Q: What does r²SCAN give for the recoil ejection of SiBr from the surface of initially bare Si(100), with buckled dimers (p(2×2)), then modified (added HBr: 1.7 per nm²) (kick along the outward normal to the group SiBr as a whole, which has 3 Si-Si bonds to the surface and whose Si lies 2.08 Å below the highest atom, 1.18 nm² cell at 0 K) (remark: this method missed its lab check on differences between elements' cohesive energies)?
A: The unrelaxed removal energy of neutral SiBr (all atoms fixed) is 6.35 eV.

Task: estimate the PBEsol on r²SCAN geometries result for the recoil ejection of GeH from the surface of (2×1)-reconstructed Si₀.₅Ge₀.₅(100) surface with every dimer atom capped by a single H (kick along the outward normal to the group GeH as a whole, which has 3 Ge-Si bonds to the surface and whose Ge lies 1.49 Å below the highest atom, 1.22 nm² cell at 0 K) (remark: not checked against measurements).
Answer: unrelaxed removal energy of neutral GeH (all atoms fixed) 6.52 eV

Task: estimate the r²SCAN+rVV10 on r²SCAN geometries result for the recoil ejection of H2O from the surface of hydroxylated monoclinic HfO2(-111), with 2.3 terminal OH and 2.3 bridging OH per nm², then modified (added HF: 6.1 per nm²) (kick along the outward normal to the group H2O as a whole, which has no covalent bonds to the surface and whose O is outermost, 1.31 nm² cell at 0 K) (remark: not checked against measurements).
Answer: unrelaxed removal energy of neutral H₂O (all atoms fixed) 1.01 eV